With r2SCAN, we obtain for Ta3VSe10 (Amm2, No. 38) (at a pressure of 1.5 GPa) a volume of 31 Å3/atom.